a-InGaZnO4 (low density, 5.53 g/cc), In atom (bonded to 4 O; to 6 O without the defect; 2.31 Å from the defect) at an O vacancy holding one H (charge -1; as H on metal; the missing O was bonded to 3 In and 1 Ga; nearest metals Zn at 1.4 Å, In at 1.8 Å, In at 2.3 Å, Ga at 3.0 Å and Ga at 3.5 Å) / DFT (r2SCAN) (remark: such values missed their lab check, which had only other elements; a learned potential made the glass; metals trap two of the electrons, and in HSE06 such forms are almost never as stable as charge +1; includes a lasting rearrangement of the glass) / ¹¹⁵In nuclear quadrupole coupling constant (C_Q) -175 MHz / asymmetry parameter η of the electric field gradient tensor 0.45